DFT results

Bi2.571Sb1.429GeTe7 (space group P-3m1), random solid solution / r²SCAN+rVV10 / mixing energy 0.5 meV/atom / regular solution parameter Ω 0.006 eV per shared site / crystal density 7.05 g/cm3 / relative volume of mixing ΔV_mix/V_Vegard 0.3 %
MgxCa1−xCN2 (x = 0.233) (space group R-3m), random solid solution / r2SCAN / mixing energy 13.5 meV/atom / regular solution parameter Ω 0.302 eV per shared site / crystal density 2.34 g/cm3 / relative volume of mixing ΔV_mix/V_Vegard -0.3 %
Te0.938Se0.062O3 (space group R-3c), random alloy / r2SCAN / mixing energy 4.3 meV/atom / regular solution parameter Ω 0.296 eV per shared site / crystal density 6.28 g/cm3 / relative volume of mixing ΔV_mix/V_Vegard 0.0 %
GaN0.964As0.036 (space group P63mc), random alloy / r2SCAN / mixing energy 48.3 meV/atom / regular solution parameter Ω 2.803 eV per shared site / crystal density 6.11 g/cm3 / relative volume of mixing ΔV_mix/V_Vegard -0.1 %
Bi2Te1.467Se1.533 (space group R-3m), random solid solution / r²SCAN+rVV10 / mixing energy 13.9 meV/atom / regular solution parameter Ω 0.093 eV per shared site / crystal density 7.51 g/cm3 / relative volume of mixing ΔV_mix/V_Vegard 0.6 %
GeTe1−xSex (x = 0.067) (space group R3m), random solid solution / r²SCAN+rVV10 / mixing energy 2.7 meV/atom / regular solution parameter Ω 0.087 eV per shared site / crystal density 6.07 g/cm3 / relative volume of mixing ΔV_mix/V_Vegard 0.2 %
GexZn1−xTe (x = 0.756) (space group R3m), random solid solution / r²SCAN+rVV10 (remark: The semilocal gap was 0.06 eV narrower at other k-points than at the end members' valleys, so the gap is too wide by about that) / mixing energy 5.9 meV/atom / regular solution parameter Ω 0.064 eV per shared site / crystal density 5.99 g/cm3 / relative volume of mixing ΔV_mix/V_Vegard -1.7 %
La3Ir0.375Ta0.625O7 (space group Cmcm), random solid solution / r2SCAN / mixing energy 1.1 meV/atom / regular solution parameter Ω 0.053 eV per shared site / crystal density 7.25 g/cm3 / relative volume of mixing ΔV_mix/V_Vegard 0.4 %
Mo0.25Nb0.75Se2 (space group R3m), random alloy / r²SCAN+rVV10 / mixing energy 9.8 meV/atom / regular solution parameter Ω 0.157 eV per shared site / total spin moment per atom 0.08 μB/atom / crystal density 6.38 g/cm3 / relative volume of mixing ΔV_mix/V_Vegard -0.8 %
CrxMn1−xAs (x = 0.25) (space group P63/mmc), random solid solution / r2SCAN / mixing energy 0.3 meV/atom / regular solution parameter Ω 0.003 eV per shared site / total spin moment per atom 1.78 μB/atom / crystal density 6.17 g/cm3 / relative volume of mixing ΔV_mix/V_Vegard 1.1 %
GdxY1−xAlO3 (x = 0.5) (space group Pnma), random solid solution / r2SCAN / mixing energy 1.7 meV/atom / regular solution parameter Ω 0.035 eV per shared site / total spin moment per atom 0.00 μB/atom / crystal density 6.40 g/cm3 / relative volume of mixing ΔV_mix/V_Vegard 0.0 %
Hf(S1−xSex)2 (x = 0.7595) (space group P-3m1), random solid solution / r²SCAN+rVV10 / mixing energy 1.9 meV/atom / regular solution parameter Ω 0.016 eV per shared site / crystal density 7.06 g/cm3 / relative volume of mixing ΔV_mix/V_Vegard 0.4 %
CuxAg1−xInTe2 (x = 0.1) (space group I-42d), random solid solution / r²SCAN+rVV10 / mixing energy 1.5 meV/atom / regular solution parameter Ω 0.066 eV per shared site / crystal density 5.95 g/cm3 / relative volume of mixing ΔV_mix/V_Vegard 0.0 %
(InxDy1−x)2O3 (x = 0.75) (space group Ia-3), random solid solution / r2SCAN / mixing energy 26.0 meV/atom / regular solution parameter Ω 0.346 eV per shared site / crystal density 7.38 g/cm3 / relative volume of mixing ΔV_mix/V_Vegard 0.2 %
CdxGe1−xSe (x = 0.636) (space group P63mc), random solid solution / r²SCAN+rVV10 (remark: The cell didn't keep the structure that is given, since its atoms moved up to 2.4 Å from their sites, so its values are those of a distorted form) / mixing energy 21.0 meV/atom / regular solution parameter Ω 0.182 eV per shared site / crystal density 5.39 g/cm3 / relative volume of mixing ΔV_mix/V_Vegard -4.1 %
La2Bi0.267Te0.733O2 (space group I4/mmm), random solid solution / r2SCAN / mixing energy 14.4 meV/atom / regular solution parameter Ω 0.367 eV per shared site / crystal density 6.64 g/cm3 / relative volume of mixing ΔV_mix/V_Vegard 0.8 %
MgSixGe1−xP2 (x = 0.5) (space group I-42d), random solid solution / r2SCAN / mixing energy 0.8 meV/atom / regular solution parameter Ω 0.013 eV per shared site / crystal density 2.64 g/cm3 / relative volume of mixing ΔV_mix/V_Vegard 0.0 %
AlAs0.923N0.077 (space group F-43m), random alloy / r2SCAN / mixing energy 74.2 meV/atom / regular solution parameter Ω 2.090 eV per shared site / crystal density 3.74 g/cm3 / relative volume of mixing ΔV_mix/V_Vegard -0.5 %
CaVxTi1−xO3 (x = 0.625) (space group Pnma), random solid solution / r²SCAN+U / mixing energy 3.8 meV/atom / regular solution parameter Ω 0.082 eV per shared site / crystal density 4.19 g/cm3 / relative volume of mixing ΔV_mix/V_Vegard 0.1 %
VxTi1−xO2 (x = 0.75) (space group Pmma), random solid solution / r²SCAN+U (remark: The cell didn't keep the structure that is given, since the atoms of one kind of site moved 0.11 Å together, so its values are those of a distorted form) / mixing energy 8.4 meV/atom / regular solution parameter Ω 0.134 eV per shared site / total spin moment per atom 0.25 μB/atom / crystal density 4.54 g/cm3 / relative volume of mixing ΔV_mix/V_Vegard 0.0 %
(LaxGd1−x)2O3 (x = 0.375) (space group Ia-3), random solid solution / r2SCAN / mixing energy 12.9 meV/atom / regular solution parameter Ω 0.138 eV per shared site / crystal density 6.93 g/cm3 / relative volume of mixing ΔV_mix/V_Vegard 0.0 %
Ca3GeO0.25N0.75 (space group Pm-3m), random solid solution / r2SCAN / mixing energy -9.2 meV/atom / regular solution parameter Ω -0.244 eV per shared site / total spin moment per atom 0.03 μB/atom / crystal density 3.17 g/cm3 / relative volume of mixing ΔV_mix/V_Vegard 0.0 %
(BixAu1−x)2Se3 (x = 0.9445) (space group R-3m), random solid solution / r²SCAN+rVV10 (remark: The cell didn't keep the structure that is given, since its atoms moved up to 1.3 Å from their sites, so its values are those of a distorted form; Its Au was calculated without spin, though such an ion may have a moment. In our three tests the state with spin was the lower, so these values may be a wrong state's) / mixing energy 25.7 meV/atom / regular solution parameter Ω 1.224 eV per shared site / crystal density 7.56 g/cm3 / relative volume of mixing ΔV_mix/V_Vegard 0.6 %
InRhO3 (space group R-3c), random solid solution / r2SCAN / mixing energy 50.6 meV/atom / regular solution parameter Ω 0.506 eV per shared site / crystal density 7.58 g/cm3 / relative volume of mixing ΔV_mix/V_Vegard 0.1 %